Task: estimate the PET-MAD-S 1.6+D3(BJ) (machine-learned potential) result for PSF3 (Pmn21).
Answer: bulk modulus 8 GPa